DFT results

Calculations on the Ru-Ni-Cu compound Ru3Ni2Cu [P4mm] ((001) in-plane biaxial strain of -2.25%) with DFT-PBEsol yield a density of states within about 0.2 eV of the Fermi level of 1.193 states/eV per atom, an energy relative to the unstrained cell of 12.18 meV/atom and a mean in-plane stress, positive in tension of -7.696 GPa. With DFT-HSE06, we obtain for FeCo2InN (iron cobalt indium nitride) [P4/mmm] a density of states within about 0.2 eV of the Fermi level of 0.172 states/eV per atom, a spin polarisation near the Fermi level of -30.38 % and a largest spin moment on one atom of 2.513 μB. Calculations on Pd6Mg2B [Fm-3m] with HSEsol yield a density of states within about 0.2 eV of the Fermi level of 0.186 states/eV per atom. Calculations on C2Ge2TaTi3 [Pmm2] ([001] axis strained by +1.6%, remaining dimensions unchanged) with DFT-r2SCAN (remark: doubtful: the average over energy may be far from the value at the Fermi level itself, and can even change the other way) yield a density of states within about 0.2 eV of the Fermi level of 0.528 states/eV per atom. Calculations on Be2Ge (beryllium germanide) [Fm-3m] with DFT-PBEsol yield a density of states within about 0.2 eV of the Fermi level of 0.097 states/eV per atom. With DFT-HSE06, we obtain for the Y-Co-In compound Y2Co2In [P4/mbm] (remark: doubtful) a density of states within about 0.2 eV of the Fermi level of 0.492 states/eV per atom, a spin polarisation near the Fermi level of -5.80 % and a largest spin moment on one atom of 1.658 μB. With DFT-HSE06, we obtain for the Ta-V-Au compound Ta3VAu2 [P1] a density of states within about 0.2 eV of the Fermi level of 0.488 states/eV per atom. With DFT-PBEsol, we obtain for the Ag-Cu-Al compound Ag4Cu3Al [I4/mmm] (fixed Pt4Cu3Al cell) a density of states within about 0.2 eV of the Fermi level of 0.305 states/eV per atom, a shear modulus (Hill average) of 39.87 GPa, a Young's modulus (Hill average) of 111.8 GPa, an elastic constant C11 of 244.2 GPa, an elastic constant C12 of 144.6 GPa and an elastic constant C13 of 185.6 GPa. With r2SCAN+SOC, we obtain for SrVSb2 [R-3m] a density of states within about 0.2 eV of the Fermi level of 0.676 states/eV per atom, a largest spin moment on one atom of 1.849 μB and a largest orbital moment on one atom, in size of 0.047 μB. Calculations on the Ta-Cu compound TaCu5 [P-62m] with rev-vdW-DF2 yield a density of states within about 0.2 eV of the Fermi level of 0.423 states/eV per atom and an energy relative to the P4/mmm structure of 20.34 meV/atom. Calculations on the Nb-Co-Cu compound Nb2CoCu [I4/mmm] (-1.5% [110] uniaxial strain) with r2SCAN+rVV10 yield a density of states within about 0.2 eV of the Fermi level of 0.818 states/eV per atom, an energy relative to the unstrained cell of 2.935 meV/atom and a uniaxial stress, positive in tension of -4.408 GPa. Calculations on the Fe-Pt-Zn compound Fe2Pt5Zn [I4/mmm] with DFT (LDA) yield a density of states within about 0.2 eV of the Fermi level of 0.843 states/eV per atom, a spin polarisation near the Fermi level of 6.73 % and a largest spin moment on one atom of 2.676 μB. Experiment gives RhFe (CsCl type, Pm-3m) an ordered moment of 3.3 μB (for Fe, antiferromagnetic state, low temperature, near-equiatomic). With DFT-PBEsol, we obtain for the Rh-Fe compound RhFe [I4_1/amd] a density of states within about 0.2 eV of the Fermi level of 1.349 states/eV per atom, a mean Fermi velocity of 2.693 10⁵ m/s, a spin polarisation near the Fermi level of 17.68 % and a largest spin moment on one atom of 2.425 μB. Calculations on Ga [Pm-3n] with DFT-PBEsol (remark: doubtful: differences from other cells or methods may come from unequal k-meshes, smearings or other settings) yield a density of states within about 0.2 eV of the Fermi level of 0.384 states/eV per atom. With TM, we obtain for dimanganese nitride (Mn2N) [P6_3/mmc] (remark: doubtful: the cell isn't fully relaxed) a density of states within about 0.2 eV of the Fermi level of 0.906 states/eV per atom. With DFT-PBEsol, we obtain for ordered Hf0.2Zr0.8N [I4/mmm] ((001) in-plane biaxial strain of +2.4%) a density of states within about 0.2 eV of the Fermi level of 0.337 states/eV per atom, an energy relative to the unstrained cell of 24.16 meV/atom and a mean in-plane stress, positive in tension of 13.26 GPa. Calculations on the Pt-In compound Pt2In [P6_3/mmc] (fixed Ni2In cell) with DFT-HSE06 yield a density of states within about 0.2 eV of the Fermi level of 0.186 states/eV per atom. Calculations on the Hf-Nb-Al compound Hf2NbAl [Cmcm] ([001] axis strained by -3%, remaining dimensions unchanged) with DFT-HSE06 yield a density of states within about 0.2 eV of the Fermi level of 0.599 states/eV per atom, an energy relative to the unstrained cell of 13.31 meV/atom and a uniaxial stress, positive in tension of -7.229 GPa. Calculations on L21 CuNi2Sn with rev-vdW-DF2 yield a density of states within about 0.2 eV of the Fermi level of 0.529 states/eV per atom and a mean Fermi velocity of 6.356 10⁵ m/s. With rVV10, we obtain for WTe3 (tungsten telluride) [Cmcm] (shear strain of +5.4% between the [001] and [100] directions) a density of states within about 0.2 eV of the Fermi level of 0.449 states/eV per atom, an energy relative to the unstrained cell of 12.07 meV/atom and a shear stress of 2.637 GPa. Calculations on CSi2V2Y2 [C2/m] with DFT-r2SCAN yield a density of states within about 0.2 eV of the Fermi level of 0.614 states/eV per atom. Calculations on Pb3Zn2Te5 [R-3m] with DFT-r2SCAN yield a density of states within about 0.2 eV of the Fermi level of 0.050 states/eV per atom. With r2SCAN+rVV10, we obtain for the Ti-Fe-Ga compound Ti6FeGa2 [P-62m] a density of states within about 0.2 eV of the Fermi level of 1.134 states/eV per atom. Calculations on Sr2Pt4AgSb3 [P-4m2] with N12 (remark: doubtful) yield a density of states within about 0.2 eV of the Fermi level of 0.392 states/eV per atom.